Calculated properties

compound; symmetry; lab value; method; remark; ΔHf [eV per atom]
NaYBi2O6; R3; -; HSE06; -; -1.8
RhNiAl2; Cmmm; -; optPBE-vdW; -; -0.8
Sr2PtGe; Amm2; -; HSE06; doubtful: it includes the strain energy of another functional's geometry; -0.8
CsKLiBi; R3m; -; PET-OMat-S (machine-learned potential); -; -0.4
TiCoCuIn; F-43m; -; OFR2; -; -0.2
silver gallium selenide (AgGaSe2); P4_2/m; AgGaSe2 (I-42d): formation enthalpy = -239.4 kJ/mol, or -0.6203 eV/atom (298 K, EMF); r2SCAN; -; -0.5
Bi4Se4Br3Cl; Cm; -; LDA; -; -0.7
TiSi2C3; Pmm2; -; PBEsol; -; -0.1
T′-lanthanum cuprate; I4/mmm; -; r²SCAN+rVV10; -; -2.9
AuInSn; Ima2; -; HSE06; -; -0.1
Sr2RuAuSi2; P-4m2; -; PET-MAD-S 1.6 (machine-learned potential); doubtful: it relaxed to a cell whose proportions differ from the given one's by over 8%; -0.5
Hf2CuIn; P4/mmm; -; HSE06; -; -0.1
TiRh2Al3; Pm; -; LDA; -; -0.7
La2Co4Sb3As; Amm2; -; HSE06; doubtful: it relaxed to a cell whose proportions differ from the given one's by over 8%; -0.7
hexagonal lithium phosphide; P6_3/mmc; -; PET-OMat-S+D3(BJ) (machine-learned potential); -; -0.8
ordered Ga0.875Al0.125; P-6m2; -; HSE06; doubtful: it includes the strain energy of another functional's geometry; 0.1
ScTaIr2; Pm; -; PBEsol; -; -0.7
TaOsRh2; P4/mmm; -; LDA; doubtful: it includes the strain energy of another functional's geometry; -0.4
Ag3NbSe2Te2; Cmm2; -; HSE06; -; -0.5
ScAu5Si; P4/mmm; -; MACE-MPA-0 (machine-learned potential); -; -0.3
Pd3FeZn2; P4/mmm; -; MS-B86bl; -; -0.4
In2CuGa3O6; C2/m; -; r2SCAN; -; -1.5
orthorhombic barium orthosilicate; Pnma; formation enthalpy = -2287.8 kJ/mol (298 K); SevenNet-0 (machine-learned potential); -; -3.0
CuC4N3; Ima2; -; r²SCAN+D3(BJ); doubtful: it relaxed to a cell whose proportions differ from the given one's by over 8%; 0.4